Calculated properties

With GGA-PBEsol, we obtain for 1L-GeSe in the SnS-type phase (at +2% biaxial strain, in a form with the cell's two metals shifted opposite ways, on the polar form's lattice) (remark: not checked against measurements) a total energy minus that of the polar form of 62.50 meV per 4-atom cell. With HSE06 on r2SCAN+rVV10 geometries, we obtain for single-layer SnS with the SnS structure (at +4% strain along the armchair axis with the other axis held, in a form with no polar shift, on the polar form's lattice) (remark: not checked against measurements) a total energy minus that of the polar form of 231.31 meV per 4-atom cell.